Computed values

r2SCAN + harmonic transition-state theory predicts that interstitial H (H_i) diffusion in NTi2 (P42/mnm) (excluding tunneling effects, along an unspecified direction) (remark: not checked against measurements; rough, as the barrier is comparable to kT) has a deuterium-to-hydrogen diffusivity ratio at 100 °C of 0.57, a deuterium-to-hydrogen diffusivity ratio at 400 °C of 0.66 and a deuterium-to-hydrogen diffusivity ratio at 800 °C of 0.69.
r2SCAN + harmonic transition-state theory gives interstitial H (H_i) diffusion in AlRu (Pm-3m) (over-barrier hopping only) (remark: not checked against measurements) a deuterium-to-hydrogen diffusivity ratio at 100 °C of 0.55, a deuterium-to-hydrogen diffusivity ratio at 400 °C of 0.65 and a deuterium-to-hydrogen diffusivity ratio at 800 °C of 0.69.
r2SCAN + harmonic transition-state theory predicts that interstitial H (H_i) diffusion in AlMo3 (Pm-3n) (over-barrier hopping only) (remark: not checked against measurements) has a deuterium-to-hydrogen diffusivity ratio at 100 °C of 0.77, a deuterium-to-hydrogen diffusivity ratio at 400 °C of 0.74 and a deuterium-to-hydrogen diffusivity ratio at 800 °C of 0.72.